Computed values

Calculations on the hafnium–oxygen complex (Hf_Si–Oᵢ) in alpha-quartz SiO₂ (lowest formation energy configuration for each q) with r2SCAN meta-GGA (remark: depends on the cell's size; not checked against measurements) yield a shift per unit pressure of the (-1/-2) defect level measured from the valence band edge, E_T − E_V of 85 meV/GPa and a pressure coefficient of E_C − ε(-1/-2) of 8 meV/GPa.